{"formula": "rhombohedral ScSe2Tl", "sg": "#166", "xc": "PET-MAD-S 1.6 (machine-learned potential)", "E_f [eV per atom]": -1.48}
{"formula": "orthorhombic C2Ge2SiSn3", "sg": "#35", "xc": "DFT (r2SCAN)", "E_f [eV per atom]": 0.56}